Calculated properties

At the r2SCAN+rVV10//rev-vdW-DF2 level, Ru(tmm)(CO)3 adsorbed on Ru(0001) precovered with 10.1 O per nm² (1.59 nm² cell, tmm: trimethylenemethane) (remark: the same calculation in rev-vdW-DF2 missed its lab check on clean surfaces; an adsorbed state may be short-lived) shows a change in adsorption energy from the clean surface (positive if weaker) of 1.96 eV.